Simulation summary

r2SCAN predicts that the (110) surface of HfZr4N (P-1) (3.7 Å film) has a density of states within about 0.2 eV of the Fermi level of 1.236 states/eV per atom.